Calculated properties

Formula  Space group  System  Theory  Remark  Result  experiment
orthorhombic N  C2221  under 2 GPa  HSE06+D3  -  onset of the high-absorption region (α ≥ 10/μm) 9.940 eV; 589 nm reflectivity 3.108 %; optical constant n at 589 nm 1.428; extinction coefficient κ (λ = 589 nm) 0.000; optical constant n at 193 nm 1.522; extinction coefficient κ (λ = 193 nm) 0.000  N2 (solid) at ambient pressure: refractive index 1.22 (at 488 nm, 60 K)
trigonal Mo4TaS6Se4  P3m1  -  rev-vdW-DF2  -  ΔHf -0.71 eV/atom  -
rhombohedral AgMg2O6I  R3  R3 atomic arrangement with 25% mixed pairs  SevenNet-0 (machine-learned potential)  -  E − E(R3 order, 100% unlike pairs) 41.67 meV/atom  -
monoclinic NiMo7  P2/m  -  DFT (PBEsol)  without LO-TO splitting  highest optical phonon frequency at Γ 268 cm^-1  -
orthorhombic WV2Si6  C222  +2% uniaxial strain parallel to [001]  rMS-RPBEl  -  theoretical electronic band gap 0.00 eV  -
Ag2Al  Cmcm  -  r2SCAN meta-GGA  -  unit cell dimension a 8.834 Å; b 4.865 Å; c 4.586 Å; crystallographic density Dx 8.180 g/cm3; mean nearest-neighbour (NN) spacing 2.769 Å  Ag2Al (Mg type (hP2), P63/mmc): density 8.12 g/cm³
Ni5Al6  Immm  -  DFT (PBEsol)  -  near-Fermi-level density of states (DOS, window half-width ≈ 0.4 eV) 0.402 states/eV per atom  -
trigonal ordered In0.125Ga0.875Te0.375Se0.625  P3m1  +1.5% biaxial strain parallel to (0001)  HSE06+D3  -  lattice strain Δd/d0 of the (0001) planes -0.847 %  -
tetragonal ZnSr2Ba2  I4/mmm  -  AM05  -  ΔHf 0.08 eV/atom  -
Mg4Nb2O9  P-3c1  -  HSEsol  -  theoretical minimum direct band gap 5.314 eV  -
Mo4Ru3Co  I4/mmm  -  SevenNet-0 (machine-learned potential)  -  elastic stiffness c44 37.17 GPa; Voigt-Reuss-Hill Poisson ratio ν_VRH 0.450; polycrystalline longitudinal sound velocity 5.191 km s⁻¹; aggregate shear-wave velocity VS 1.561 km s⁻¹; Debye temperature from elastic constants 217.2 K  -
tetragonal PdZrSc2  P4/mmm  -  MS2  -  near-Fermi-level density of states (DOS, window half-width ≈ 0.2 eV) 1.077 states/eV per atom; ⟨vF⟩ 3.045 10⁵ m/s  -
triclinic Mo2CuZnO8  P-1  under 8 GPa  DFT (PBEsol)  -  maximum atom-resolved spin moment 0.394 μB  -
rhombohedral WO3  R-3c  -  PET-MAD-S 1.6 (machine-learned potential)  -  elastic stiffness c44 40.51 GPa; Voigt-Reuss-Hill Poisson ratio ν_VRH 0.088; polycrystalline longitudinal sound velocity 4.188 km s⁻¹; aggregate shear-wave velocity VS 2.815 km s⁻¹; Debye temperature from elastic constants 386.7 K  WO3 (phase not stated): Debye temperature 380 K (1 to 55 K, calorimetric, heat capacity)
hexagonal Ga2Al2BaO7  P63/m  under 4.5 GPa  rev-vdW-DF2  -  electron effective mass 0.37 mₑ  -
rhombohedral VLiSe2  R3m  +1.5% biaxial strain parallel to (0001)  DFT-LDA  -  theoretical minimum direct band gap 0.756 eV  -
NaHoO2  R-3m  -  BEEF-vdW  -  theoretical electronic band gap 0.83 eV  -
cubic MgO  Pm-3m  under 4 GPa  DD-RSH-CAM  -  theoretical minimum direct band gap 7.228 eV  MgO (rock salt, Fm-3m) at ambient pressure: band gap 7.7 eV
W4Se5Te3  Cm  +2.4% uniaxial strain along [010]  DFT-LDA  -  harmonic mean of the directional hole effective masses 0.934 mₑ  -
hexagonal Pd2Ni7  P-62m  -  MACE-MPA-0 (machine-learned potential)  -  cell volume per atom 12.1 Å^3/atom  -
monoclinic Hg2Pb3S2Te3  Cm  -  TM  doubtful: it includes the strain energy of another functional's geometry  ΔHf -0.27 eV/atom  -
hexagonal TiHfSb  P-62m  -  TPSS  -  near-Fermi-level density of states (DOS, window half-width ≈ 0.2 eV) 1.190 states/eV per atom  -
LiNbOsSn  F-43m  -  PET-OMAD-S (machine-learned potential)  -  ΔHf -0.28 eV/atom  -
monoclinic Al8AuPd7  Cm  -  SG4  -  near-Fermi-level density of states (DOS, window half-width ≈ 0.4 eV) 0.376 states/eV per atom  -